Calculated properties

Bi₂Sr₂Te₅ (space group P3̄m1, trigonal)
functional: r²SCAN+rVV10
bulk modulus: 32 GPa

In₄NiCa (space group Cmcm, orthorhombic)
functional: r²SCAN+rVV10
bulk modulus: 65 GPa

Na2BeSiO4 (space group Pca21)
functional: DFT-r2SCAN
bulk modulus: 97 GPa

VW2MnB4 (space group Pmm2)
functional: DFT-r2SCAN
bulk modulus: 301 GPa

Al₂SeO₆ (space group P4₂/mnm, tetragonal)
functional: r²SCAN+rVV10
bulk modulus: 237 GPa

Ir₄Mn (space group I4/m, tetragonal)
functional: DFT-r2SCAN
bulk modulus: 298 GPa

Y3SbTe2 (space group C2/m)
functional: r²SCAN+rVV10
bulk modulus: 66 GPa

InSiS3 (space group P1)
functional: DFT-r2SCAN
bulk modulus: 23 GPa

MnZr₅Sb₂ (space group I4/mcm, tetragonal)
functional: DFT-r2SCAN
bulk modulus: 112 GPa

V₃K₂O₈ (space group P1̄, triclinic)
functional: r²SCAN+U
bulk modulus: 37 GPa

CoHf₄N₂ (space group Cmcm, orthorhombic)
functional: DFT-r2SCAN
bulk modulus: 202 GPa

thiospinel Ir₂CuS₄
functional: r²SCAN+rVV10
bulk modulus: 131 GPa

NaPd3S4 (space group Pm-3n)
functional: DFT-r2SCAN
bulk modulus: 102 GPa

rock-salt InSb (space group Fm-3m)
functional: r²SCAN+rVV10
bulk modulus: 59 GPa
experiment: InSb (F-43m): bulk modulus = 46.7 GPa

Y2Pd3Ga4 (space group Cmce)
functional: DFT-r2SCAN
bulk modulus: 114 GPa

Pd₄Ba₃P₄ (space group Pmmm, orthorhombic)
functional: DFT-r2SCAN
bulk modulus: 84 GPa

IrZn₁₆Si₁₅O₄₈ (space group P1, triclinic)
functional: DFT-r2SCAN
bulk modulus: 80 GPa

ScZr6N8 (space group Fm-3m)
functional: DFT-r2SCAN
bulk modulus: 239 GPa

ReNb (space group Cmmm, orthorhombic)
functional: DFT-PBEsol
bulk modulus: 284 GPa

CdLaCsS₃ (space group Cmcm, orthorhombic)
functional: r²SCAN+rVV10
bulk modulus: 27 GPa

YF₃ (space group P3̄c1, trigonal)
functional: DFT-r2SCAN
bulk modulus: 137 GPa

ZnBeSe2 (space group P-4m2)
functional: r²SCAN+rVV10
bulk modulus: 74 GPa

Li₆Ni₉P₈O₃₂ (space group P1̄, triclinic)
functional: r²SCAN+U
bulk modulus: 81 GPa

Sn₂Ni₉Nb (space group P4/mmm, tetragonal)
functional: DFT-r2SCAN
bulk modulus: 198 GPa

Cu₃La (space group Pnma, orthorhombic)
functional: DFT-r2SCAN
bulk modulus: 86 GPa

BaSO₄ (space group Pnma, orthorhombic)
functional: DFT-r2SCAN
bulk modulus: 59 GPa
experiment: bulk modulus = 58 GPa

HgNi7Al16O32 (space group Cm)
functional: r²SCAN+U
bulk modulus: 206 GPa

Ga₂In₃CuRh₆ (space group Cmmm, orthorhombic)
functional: DFT-r2SCAN
bulk modulus: 186 GPa

cubic RhLiO₂
functional: r²SCAN+rVV10
bulk modulus: 137 GPa

Ta₃Ge (space group P4₂/n, tetragonal)
functional: DFT-PBEsol
bulk modulus: 214 GPa

B2 FeRh (space group Pm-3m)
functional: DFT-r2SCAN
bulk modulus: 215 GPa

GaLa₃Te₂ (space group Fddd, orthorhombic)
functional: r²SCAN+rVV10
bulk modulus: 54 GPa